DFT results

r2SCAN+D3(BJ) predicts that SrCa₃S₄ in P4/mmm (-1.5% uniaxial deformation along [110]) has a lowest optical phonon at the zone centre (negative if imaginary) of 74.59 cm⁻¹, a mean electronic relative permittivity of 4.562 and a long-wavelength refractive index (mean over directions) of 2.136.